First-principles data

Task: estimate the r2SCAN result for the (001) surface of AsGePZn (I212121) (half a plane of As termination above ZnGe).
Answer: outward shift δz of outer As atoms with respect to mid-slab 0.10 Å

Task: estimate the r2SCAN result for the (110) surface of Zr4N (zirconium nitride) (Cmce) (half a plane of N termination above 2 Zr).
Answer: outward shift δz of outer N atoms with respect to mid-slab -1.30 Å

Task: estimate the r2SCAN result for the (010) surface of LiLa4CuO8 (lithium lanthanum copper oxide) (Cmmm) (O termination above O and 2 La).
Answer: outward shift δz of outer O atoms with respect to mid-slab 0.00 Å

Q: What does r2SCAN+U give for the (010) surface of Ag2ZnFeF7 (silver zinc iron fluoride) (Imma) (half a plane of F termination above half a plane of AgZn, half a plane of F and 2 F)?
A: The outward shift δz of outer F atoms with respect to mid-slab is -0.08 Å.

Task: estimate the r2SCAN+rVV10 result for the (100) surface of defect chalcopyrite zinc indium telluride (Te termination above Te and ZnIn2).
Answer: outward shift δz of outer Te atoms with respect to mid-slab 0.10 Å

Q: What does r2SCAN give for the (0001) surface of LiErSe2 (R-3m) (ending in half a plane of Li over Se)?
A: The outward shift δz of outer Li atoms with respect to mid-slab is -0.68 Å.

Task: estimate the r2SCAN result for the (131) surface of intermetallic LaPdSn2 (Cmcm) (Pd termination above Sn).
Answer: outward shift δz of outer Pd atoms with respect to mid-slab -0.65 Å

Q: What does r2SCAN+rVV10 give for the (21-30) surface of wurtzite CdTe (P63mc) (ending in CdTe over CdTe)?
A: The outward shift δz of outer Cd atoms with respect to mid-slab is -0.71 Å and the outward shift δz of outer Te atoms with respect to mid-slab is 0.17 Å.